Simulation summary

[TASK] C vacancy near the interface of SiO₂ on the (0001) and (000-1) faces of 4H-SiC, depth 5.8 Å in 4H-SiC from interface 2, C-face (000-1) 4H-SiC/SiO₂, 4-fold Si-coordinated site (remark: one site in one model; the same calculation in HSE06 missed its lab check): effective correlation energy U (charge +1) = 0.13 eV, effective correlation energy U (charge 0) = 0.94 eV, effective correlation energy U (charge -1) = -0.11 eV
[HISS] Si vacancy near the interface of SiO2 on Si(001) under 1.5% biaxial compression, Δz = 7.7 Å into Si from interface 1, site with coordination 4 (all Si) (remark: one site in one model; the same calculation in HSE06 missed its lab check): effective correlation energy U (charge +1) = 0.44 eV, effective correlation energy U (charge 0) = 0.64 eV, effective correlation energy U (charge -1) = 0.19 eV